Compound, System, Theory, Remark, Result
reaction CH2CH* + O* → C2H2* + OH* on the Rh(100) surface, -, r²SCAN+rVV10//rev-vdW-DF2, not checked against measurements, reaction energy at infinite separation of the adsorbed species -0.64 eV
amorphous In-Zn oxide (In:Zn = 5:1), "O atom (bonded to 4 In at 2.08 to 2.53 Å), defect-free, quenched sample 6", HSE06 on r²SCAN geometries, such values missed their lab check; a learned potential made the glass, ¹⁷O NMR quadrupolar coupling parameter C_Q 3.39 MHz